one Cs atom on free-standing monolayer 1H-MoS2 with a 21.8° tilt boundary of pentagons and heptagons, with Mo-Mo bonds, where it lands by r2SCAN+rVV10 => atoms-in-molecules (AIM) charge on Cs 0.89 e, site-projected moment of Cs (Hirshfeld scheme) 0.00 μ_B, spin moment of the whole cell (N↑ − N↓) 1 μ_B, shortest Cs-S distance 3.41 Å